Calculated properties

formula, system, functional, remark, O 1s binding energy shift relative to the O atom bonded to H and O in gas-phase H2O2 [eV], ΔEB^IS(O 1s) with respect to O bound to H and O in gaseous H2O2 [eV], final-state contribution to the O 1s core-level shift vs. gas-phase H2O2 O bonded to H and O [eV]
α-cristobalite SiO2(101) with 4.9 single silanols per nm², "O atom (in CoHO2; bonded to H and O) of the adsorbed product of the step O-Co(C5H5)* + H2O2 → O-Co(OOH)* + CpH (earlier: CoCp2 binds at O-H and loses Cp as CpH), coverage 0.61 per nm²", r²SCAN ΔSCF on r²SCAN+rVV10 geometries, not checked against measurements; the product may have lower forms, -2.51, -0.18, -2.33